Within GGA-PBEsol, CV₂ (P-3m1) is found to have an electronic DOS in a window of about ±0.2 eV centered on the Fermi energy of 0.549 states/eV per atom and an average v_F of 2.136 10⁵ m/s.

Within GGA-PBE, a (110) thin film of NiZn (about 8 Å thick, with mercury in place of the outermost zinc) is found to have an electronic DOS in a window of about ±0.2 eV centered on the Fermi energy of 0.610 states/eV per atom.

The (010) surface of Ta2VCN2 (Amm2) (13.6 Å film) was studied in GGA-PBE, where its electronic DOS in a window of about ±0.2 eV centered on the Fermi energy equals 0.589 states/eV per atom.

Within GGA-PBE, a CsCl-type AlFe(110) slab (8.1 Å thin film) is found to have an electronic DOS in a window of about ±0.2 eV centered on the Fermi energy of 0.942 states/eV per atom, a near-E_F spin polarization of -57.25 % and a largest on-site spin moment of 2.101 μ_B.

The (001) surface of Ag (Fm-3m) (10.4 Å film) was studied in SCC-DFTB (tight binding), where its electronic DOS in a window of about ±0.2 eV centered on the Fermi energy equals 0.317 states/eV per atom.

Within r²SCAN, the (100) surface of TiNbO4 (I-4m2) (3.9 Å film) is found to have an electronic DOS in a window of about ±0.2 eV centered on the Fermi energy of 0.371 states/eV per atom.

Ni₅Pd₂ (C2/m) was studied in DFT-LDA, where its electronic DOS in a window of about ±0.2 eV centered on the Fermi energy equals 1.682 states/eV per atom, its near-E_F spin polarization equals -68.64 % and its largest on-site spin moment equals 0.652 μ_B.

The (110) surface of HfTiSi4 (F222) (4.3 Å film) was studied in GGA-PBE, where its electronic DOS in a window of about ±0.2 eV centered on the Fermi energy equals 0.494 states/eV per atom.

ordered Ta₀.₅Nb₁.₅Mo (P-3m1) was studied in GGA-PBEsol, where its electronic DOS in a window of about ±0.2 eV centered on the Fermi energy equals 0.849 states/eV per atom.

Within GGA-PBEsol, a Heusler Co₂FeGe(110) slab (6.0 Å thin film) is found to have an electronic DOS in a window of about ±0.2 eV centered on the Fermi energy of 0.754 states/eV per atom, a near-E_F spin polarization of -21.65 % and a largest on-site spin moment of 2.875 μ_B.

The (010) surface of WMoGeSi3 (Amm2) (9.1 Å film) was studied in WC, where its electronic DOS in a window of about ±0.2 eV centered on the Fermi energy equals 0.467 states/eV per atom.

an IrNiSi₂(010) slab (Pmc2₁) (12.0 Å thin film) was studied in GGA-PBE, where its electronic DOS in a window of about ±0.2 eV centered on the Fermi energy equals 0.363 states/eV per atom.

Within optB88-vdW, a CoGePtSi(010) slab (Pmc2₁) (12.1 Å thin film) is found to have an electronic DOS in a window of about ±0.2 eV centered on the Fermi energy of 0.363 states/eV per atom.

Within GGA-PBE, an ordered NiGe₀.₅Si₀.₅(100) slab (P2₁) (18.2 Å thin film) is found to have an electronic DOS in a window of about ±0.2 eV centered on the Fermi energy of 0.377 states/eV per atom.

an ordered Cs₀.₂₅K₀.₇₅(110) slab (P4/mmm) (11.3 Å thin film) was studied in GGA-PBEsol (remark: doubtful), where its electronic DOS in a window of about ±0.2 eV centered on the Fermi energy equals 0.835 states/eV per atom.

Within GGA-PBEsol, AgHf₂ (I4/mmm) is found to have an electronic DOS in a window of about ±0.2 eV centered on the Fermi energy of 0.415 states/eV per atom and an average v_F of 4.666 10⁵ m/s.